Crystal; Case; Functional; Remark; Lower limit of log10 of the uptake rate on Mo(110) over that on SiO2 (150 °C); Lower limit of log10 of the uptake rate on Mo(110) over that on SiO2 (250 °C); Upper limit of log10 of the uptake rate on Mo(110) over that on SiO2 (150 °C); Upper limit of log10 of the uptake rate on Mo(110) over that on SiO2 (250 °C)
clean Mo(110) surface versus an a-SiO2 surface with 4.1 OH groups per nm²; "initial uptake of bis(tert-butylimido)bis(dimethylamido)molybdenum after the inhibitor bis(dimethylamino)dimethylsilane (100 Pa; a layer with a one-molecule gap in each cell wherever it stays), under 10 Pa of precursor"; transition-state theory on rev-vdW-DF2//r²SCAN+rVV10 (no better than guessing on published processes); "this method missed its lab check on sticking probabilities; first steps on ideal surfaces, not a film's selectivity; one patch of a glass that a learned potential made; the limits are for a further step that takes 1 s or no time; the slab has a lower form; this approach missed its lab check on selectivity; uptake on Mo(110) is rough; uptake on SiO2 is rough"; 5.1; 1.9; 9.0; 8.6